formula  space group  theory  ΔH_mix relative to MgZnO2 (R-3m) and CdZnO2 (R-3m) [meV atom⁻¹]
MgCdZn2O4  P2/m  SevenNet-l3i5 (machine-learned potential)  42.75